crystal  system  theory  remark  shortest bond from adsorbate S to surface W [Å]
H2S adsorption complex on clean W(110)  molecular adsorption, coverage 0.88 nm⁻²  RPBE  at best metastable, as a reacted form is lower in r2SCAN+rVV10  2.47